A Ga atom (bonded to 3 Cl, and to O of the surface) of intact adsorbed GaCl3 on hydroxylated monoclinic HfO2(-111), with 2.3 terminal OH and 2.3 bridging OH per nm² (coverage 0.76 per nm²) was studied in r²SCAN+rVV10, where its minimum bond distance r<sub>min</sub>(Ga–Cl) equals 2.14 Å, its longest Ga-Cl bond distance equals 2.23 Å, its d(Ga–O_surf) equals 1.86 Å and its height relative to the topmost heavy atom of the surface before adsorption equals 1.2 Å.